Computed values

crystalline NbC on amorphous ZrO2 with 2 O/nm² between them | DFT-r2SCAN (remark: a learned potential made the glass) | work function of the separated electrode: 5.486 eV | unrelaxed work of adhesion: 3.772 J/m^2
IrO₂(110) [P4₂/mnm] deposited on Cu₂HgSiS₄(110) [Pmn2₁] | r2SCAN+rVV10 (remark: this method failed a lab check: work of separation) | ideal work of separation: 0.96 J/m^2
ZrO₂/1L WS₂ gate stack | DFT-r2SCAN (remark: a learned potential made the glass; this method failed its lab check) | density of the insulating layer: 5.262 g/cm^3 | optical permittivity of the dielectric: 4.525
Hf(101̄0) [P6₃/mmc] deposited on AlGaN₂(010) [Pmc2₁] [wurtzite (10-10)] | r2SCAN+rVV10 (remark: this method failed a lab check: work of separation) | ideal work of separation: 4.30 J/m^2
LaY0.75Al0.25O3/BaSnO3 interface, coherently strained to (001)-oriented LaY0.75Al0.25O3 | a dielectric-dependent hybrid with spin–orbit coupling (remark: this method failed a lab check: barrier for electrons) | barrier height for electrons going from the first layer to the second layer: -3.981 eV
Cu₃PSe₄(010) [Pmn2₁] deposited on HfSe₂(0001) [P3̄m1] | r2SCAN+rVV10 | ideal work of separation: 0.28 J/m^2 | shortest distance across the interface: 2.67 angstrom | interface dipole potential step ΔV: -0.23 eV
Bi₂O₃(010) with a Na(110) overlayer | r2SCAN+rVV10 (remark: the interface didn't stay intact) | metal–substrate distance: -1.63 angstrom
NaTaO₃/KTaO₃ interface, coherently strained to (001)-oriented SrTiO₃ | a dielectric-dependent hybrid with spin–orbit coupling | barrier height for holes going from the first layer to the second layer: -0.120 eV | calculated energy gap of the first layer: 4.452 eV | calculated energy gap of the second layer: 3.854 eV